First-principles data

ordered In$_{0.25}$Al$_{0.75}$P [P$\bar{4}$3m], W on the Al site (W$_{Al}$), ordered alloy, at the chemical-potential limit that minimizes the defect formation energy, μ_W = -0.43 eV and μ_Al = -1.08 eV referenced to the elements by r2SCAN with HSE06 band edges (remark: not checked against measurements) => E$_{form}$ (E$_F$ at midgap) 2.75 eV
orthorhombic diantimony trisulfide, interstitial B (B$_{i}$), each chemical potential set to the energy per atom of the pure element by r2SCAN+rVV10 with HSE06 band edges (remark: a lower state may be missing; not checked against measurements) => E$_{form}$ (E$_F$ at midgap) 0.33 eV, ground-state defect charge for E$_F$ − E$_V$ = E$_g$/2 1 e